crystal & system & theory & remark & Bader net atomic charge of the reacting Si at the saddle point [e] & Bader net atomic charge of the reacting N at the saddle point [e] & Bader net atomic charge of the reacting H at the saddle point [e] \\
\hline
a-Si3N4 surface bearing 4.3 NH2 groups and 4.3 NH groups per nm² & reaction C4H7O2* + H* → nPrCOOH at a full inhibitor layer of butanoic acid (bound by nPrCOOH + NH2* → C4H7O2* + NH3; 4.3 per nm²), 1.16 nm² cell & r2SCAN+rVV10 & one patch of a glass that a learned potential made; the slab has a lower form & 3.21 & -2.27 & 0.66 \\